Simulation summary

At the DFT (r2SCAN) level, tetragonal Zr6N5 (No. 123) shows a shear modulus of 106 GPa and a Young's modulus of 276 GPa. At the DFT-LDA level, hexagonal ScNiIn (No. 189) shows a shear modulus of 43 GPa and a Young's modulus of 115 GPa. According to DFT (r2SCAN), Cd2Te3O8 (C2) has a shear modulus of 12 GPa and a Young's modulus of 32 GPa. According to DFT (r2SCAN), rhombohedral Pd2CuSn4 (No. 166) has a shear modulus of 30 GPa and a Young's modulus of 81 GPa. According to DFT (r2SCAN), monoclinic Li3BeGeP3 (No. 8) has a shear modulus of 32 GPa and a Young's modulus of 79 GPa. According to DFT (r2SCAN), tetragonal CaAl2SiS6 (No. 130) has a shear modulus of 20 GPa and a Young's modulus of 49 GPa. According to DFT (r2SCAN), K12WO6 (R-3) has a shear modulus of 3 GPa and a Young's modulus of 7 GPa. At the r²SCAN+rVV10 level, trigonal HgTe5 (No. 154) shows a shear modulus of 15 GPa and a Young's modulus of 37 GPa. According to DFT (r2SCAN), triclinic Mg5ZrTa2N8 (No. 2) has a shear modulus of 150 GPa and a Young's modulus of 361 GPa. According to DFT (r2SCAN), Be3SiO5 (P21) has a shear modulus of 111 GPa and a Young's modulus of 269 GPa. According to r²SCAN+rVV10, monoclinic RbCuTeS3 (No. 14) has a shear modulus of 16 GPa and a Young's modulus of 39 GPa. According to DFT (r2SCAN), Cu2BeSnS4 (I-42m) has a shear modulus of 37 GPa and a Young's modulus of 97 GPa.